Simulation summary

Ag segregant at the Σ11 (332)[1-10] STGB in fcc Cu, solute coverage of one atom per 1.20 nm² by RPBE (remark: the same calculation in r2SCAN missed its lab check) => segregation energy at the preferred site with respect to the substitutional position in bulk Cu (negative = exothermic) -0.39 eV
Ru at the coincidence interface of Cu(111) with Ta-terminated WC-type TaN(0001), one solute atom per 0.66 nm², matched at 4:3 surface cells, rotated by 30°, TaN strained by -0.6% and -0.6% by RPBE (remark: not checked against measurements; an idealized interface, with no sites tried inside the TaN) => segregation energy at the preferred site with respect to the substitutional position in bulk Cu (negative = exothermic) -1.02 eV
Pd at the Cu/TiN coincidence phase boundary with (111) planes facing each other and N-terminated TiN, substituting on the most open Cu site, one solute atom per 0.66 nm², matched at 4:3 surface cells, rotated by 30°, TiN strained by -2.4% and -2.4% by r2SCAN (remark: not checked against measurements; an idealized interface, with no sites tried inside the TiN) => dopant or impurity segregation energy, bulk Cu substitutional site as zero (negative if trapped) 0.01 eV